{"compound": "iron diboride", "system": "thin (10-10)-oriented layer, ca. 10 Å thick, outermost iron exchanged for manganese", "method": "SCAN+rVV10", "remark": "doubtful", "work function φ [eV]": 4.64}
{"compound": "CoNi", "space_group": "I41/amd", "method": "r2SCAN", "a-axis lattice constant [angstrom]": 3.557, "length of lattice vector c [angstrom]": 6.719}
{"compound": "MgCd3Pt6Si2", "space_group": "R3m", "method": "r2SCAN", "mass density [g/cm3]": 13.30, "average nearest-neighbour interatomic distance [angstrom]": 2.574, "a-axis lattice constant [angstrom]": 5.504, "length of lattice vector c [angstrom]": 22.68, "average nearest-neighbor distance around Mg (CN = 16) [angstrom]": 3.089, "average nearest-neighbor distance around Cd (CN = 16) [angstrom]": 3.098}
{"compound": "(0 0 1) La2GaTe surface", "space_group": "Cmcm", "system": "13.1-Å-thick slab", "method": "mBEEF", "work function φ [eV]": 2.82}
{"compound": "W2P3", "space_group": "C2/m", "method": "PBEsol", "θD from elastic constants [K]": 444.4}
{"compound": "Cd2Si2Sb3As", "space_group": "C2", "method": "HSE06", "V/N [Å³ per atom]": 28.5}
{"compound": "(0 1 0) La3Co2Ga3 surface", "space_group": "C2/m", "system": "6.5-Å-thick slab", "method": "r2SCAN", "average nearest-neighbour interatomic distance [angstrom]": 2.460, "geometric slab thickness excluding atomic radii [angstrom]": 5.029, "closest atom–atom distance [angstrom]": 2.193}
{"compound": "Cs2TiBr5I", "space_group": "I4mm", "system": "neutral V_Cs, vs. pure elements, 36 atoms/cell", "method": "GAM", "formation energy [eV]": 4.07}
{"compound": "Co2CuSn4", "space_group": "R-3m", "system": "(0001) surface, 8.7 Å film", "method": "r2SCAN", "surface energy σ [J/m²]": 0.87}
{"compound": "BaRh2In", "space_group": "P63/mmc", "method": "PBEsol", "frequency of the lowest Γ-point optical mode (negative values denote imaginary frequencies) [1/cm]": 25.03}
{"compound": "(10-10) HgBi2 surface", "space_group": "P-3m1", "system": "15.6-Å-thick slab", "method": "v2-sregTM", "electronic density of states near the Fermi level (within about 0.2 eV) [states/eV per atom]": 0.474}
{"compound": "Cd3Zn3S4Te2", "space_group": "P3m1", "system": "neutral Te vacancy (site 2 of 2), 36-atom cell, from the pure elements", "method": "r2SCAN", "formation energy [eV]": 3.31}
{"compound": "SrCa2LaIr", "space_group": "P4/mmm", "system": "neutral V_Ca (site 2 of 2), vs. pure elements, 30 atoms/cell", "method": "r2SCAN", "formation energy [eV]": 1.41}
{"compound": "(11-20) CsCoF3 surface", "space_group": "P63/mmc", "system": "6.2-Å-thick slab", "method": "r2SCAN+SOC", "largest atomic spin magnetic moment [μ_B]": 2.730, "largest magnitude of the atomic orbital moment μL [μ_B]": 0.088}
{"compound": "(10-11) SrAg2Te2 surface", "space_group": "P-3m1", "system": "7.1-Å-thick slab", "method": "PBEsol", "surface energy σ [J/m²]": 0.19}
{"compound": "(1 0 0) Ba6Au2Al surface", "space_group": "Fmmm", "system": "5.7-Å-thick slab", "method": "HSE06", "work function φ [eV]": 2.39}